Simulation summary

[r2SCAN+rVV10//rev-vdW-DF2] CH3OH adsorbed on the MeCp-precovered Ir(111) surface (1.9 MeCp/nm²), 1.61 nm² cell (remark: the same calculation in rev-vdW-DF2 missed its lab check on clean surfaces; the clean surface's cell may differ in width; it binds differently on the clean surface): ΔE_ads relative to the clean surface (positive = weaker adsorption) = 0.29 eV
[r2SCAN+rVV10//rev-vdW-DF2] CH3(ad) on a Mo(110) slab preloaded with 2.3 C5H4Et groups per nm², 1.75 nm² cell (remark: the same calculation in rev-vdW-DF2 missed its lab check on clean surfaces; the clean surface's cell may differ in width): ΔE_ads relative to the clean surface (positive = weaker adsorption) = 0.12 eV